Simulation summary

crystal; symmetry; theory; theoretical energy band gap [eV]
ordered Cs0.4Li1.6Se0.6S0.4; I4/mmm, no. 139; DFT-HSE06; 3.31
CrO4Zn2; P4122, no. 91; DFT-r2SCAN; 0.07
WMoTe4; Pnma; DFT-HSE06; 1.10
Sr8Ca7HgO16; Fmmm; r²SCAN0; 4.31
Cu2S2Se2SiZn; C2, no. 5; DFT-HSE06; 2.06
chalcopyrite BeP2Sn; -; an optimally tuned hybrid with spin-orbit coupling; 1.63
AlNbO3; P-6m2; DFT-HSE06; 1.89
InAlO3; C2/m; DFT-r2SCAN; 3.25